Calculated properties

- Bi2MnO6 (bismuth manganese oxide) (space group P312, #149): r2SCAN meta-GGA density 7.92 g/cm³, energy above competing phases 51 meV/atom, cohesive energy 4.14 eV/atom
- Th2HfO6 (thorium hafnium oxide) (space group Pbcn, #60): r2SCAN meta-GGA calculated band gap 5.1 eV
- NaNi3O6 (sodium nickel oxide) (space group C2/m, #12): r2SCAN+U+rVV10 formation energy -1.0 eV per atom
- intermetallic Sc2FeRh (space group Fm-3m, #225), (210) face: r2SCAN meta-GGA work function 3.2 eV
- pyrite-type NiSe2: r2SCAN+rVV10 density 6.69 g/cm³, cohesive energy 3.78 eV/atom, states at Fermi level 0.182 per eV per atom; vs measured: density = 6.7948 g/cm³ (300 K)
- NiMnTi2N4 (nickel manganese titanium nitride) (space group Pmm2, #25): r2SCAN meta-GGA magnetic moment 0.0 μB per atom
- Ba3Si2B6O16 (space group P-1, #2): HSE06 hybrid DFT calculated band gap 7.4 eV
- CdGeN2 (space group Pna21): r2SCAN meta-GGA bulk modulus 163 GPa
- MgGeP2 (space group I-42d): HSE06 hybrid DFT volume 22 Å³ per atom
- Y2IrSe5 (yttrium iridium selenide) (space group Cm, #8): a learned potential, on a structure that the potential relaxed and DFT didn't volume by a learned potential, on a structure that it relaxed and DFT didn't 24.85 Å³ per atom, formation energy by a learned potential, on a structure that it relaxed and DFT didn't -1.345 eV per atom, energy above rivals by a learned potential, on a structure that it relaxed and DFT didn't 180 meV per atom
- Co3Rh5 (space group C2/m): DFT (PBEsol) (remark: the magnetic order is undecided) magnetic moment 0.0 μB per atom
- Y2CuHfO6 (yttrium copper hafnium oxide) (space group Pc, #7): r2SCAN meta-GGA density 7.10 g/cm³, energy above competing phases 44 meV/atom, cohesive energy 6.76 eV/atom